First-principles data

Within r²SCAN, Ag on Zr's site in monoclinic ZrO2 (space group P21/c) (net spin 0 μB at charge +1 and 1 μB at charge 0) (remark: the same atoms are lower as another defect; the spin is unsure; one charge is never the lowest (negative U); one vibration describes it poorly; such values missed their lab check) is found to have an effective phonon energy (charge +1, along the +1/0 configuration coordinate) of 80 meV, a Huang Rhys factor (charge 0, from the geometry of charge +1) of 49 and an effective phonon energy (charge 0, along the +1/0 configuration coordinate) of 29 meV.